{"formula": "surface reaction NO_ad → N_ad + O_ad on the mixed Ru–Si termination of RuSi(110) (structure type CsCl)", "xc": "harmonic transition-state theory on rev-vdW-DF2", "remark": "this method missed its lab check on barriers", "log10 of the forward rate constant in s⁻¹ at 200 °C": 5.5, "log10 of the forward rate constant in s⁻¹ at 300 °C": 6.6, "log10 of the forward rate constant in s⁻¹ at 400 °C": 7.4, "log10 of the reverse rate constant in s⁻¹ at 300 °C, per site at unit coverages": -7.1}
{"formula": "OH adsorbed on 4H-SiC(0001), with one OH on each top Si atom", "case": "coverage 1.02 per nm², reacted: OH2 (with H from the surface, unbound)", "xc": "r2SCAN+rVV10", "remark": "not checked against measurements; an idealized termination; other products may be lower", "ΔE_ads, reactive, from the gas phase (exothermic < 0) [eV]": -0.65}
{"formula": "gaseous MoHCl", "case": "name: chlorohydridomolybdenum", "xc": "ωB97X-D3(BJ)", "ω_harm (mode 1 of 3, numbered by increasing wavenumber) [cm^-1]": 390, "ω_harm (mode 2 of 3, numbered by increasing wavenumber) [cm^-1]": 426, "ω_harm (mode 3 of 3, numbered by increasing wavenumber) [cm^-1]": 1874}
{"formula": "gaseous SbF2Cl", "case": "name: chlorodifluoroantimony", "xc": "ωB97M-V//ωB97X-D3(BJ)", "Cl 3p character of the vertically ionized orbital [%]": 38, "Sb 5s character of the vertically ionized orbital [%]": 23, "Sb 5p character of the vertically ionized orbital [%]": 19, "F 2p character of the vertically ionized orbital [%]": 18, "r_rms (ionized orbital, vertical ionization) [Å]": 1.9}
{"formula": "OH⁻-induced Si–C bond scission in Si(OH)2F–CH3 (low-k OSG cluster model) in aqueous solution", "case": "with 3 extra explicit water molecules and 1 M etchant, via an associative route", "xc": "ωB97M-V/SMD//B3LYP-D4", "remark": "this method missed its lab check", "gas-phase electronic component of the free-energy barrier at 25 °C [kJ/mol]": 142.8, "implicit-solvent correction to the activation free energy at 25 °C [kJ/mol]": -3.2, "ΔZPE‡ at 25 °C [kJ/mol]": -8.9, "thermal enthalpy contribution to ΔG‡ at 25 °C [kJ/mol]": -1.9, "entropic contribution (−TΔS‡) to the Gibbs free energy of activation at 25 °C [kJ/mol]": 6.4}
{"formula": "Rh(111) surface under thermal ALD of Rh with [RhCl(PF3)2]2 and NH3 supplied in turn", "case": "doses: 10 Pa for 2 s then 100 Pa for 10 s, with 5 s purges", "xc": "a mean-field microkinetic model on optB88-vdW//rev-vdW-DF2 (worse than guessing on published processes)", "remark": "this model missed its lab check; depends on steps whose barriers are unknown; no growth of Rh; that may be false, as this functional puts deposition too far uphill; not yet steady", "net Rh atom uptake per ALD cycle at 200 °C [atoms/nm²]": 0.019}
{"formula": "aqueous conversion of [Si(C3H2O4)2(OH)(H2O)]⁻ (octahedral, singlet, ligand bound by 4 carboxyl O) to [Si(C3H2O4)2(OH)]⁻ (trigonal bipyramidal, singlet, ligand bound by 4 carboxyl O)", "case": "balanced by liquid water; ligand, in any protonation state: malonate", "xc": "PBE0-D3(BJ)/SMD//B3LYP-D4 with no outer waters", "remark": "not checked against measurements", "ΔG°(25 °C) [kJ/mol]": -14.0}
{"formula": "appearance of Br⁺ from gaseous CCl3Br under electron impact (co-products: CCl3 + 2 e⁻)", "xc": "r2SCAN-D4//ωB97X-D3(BJ)", "E_th (thermochemical, 0 K) [eV]": 13.89}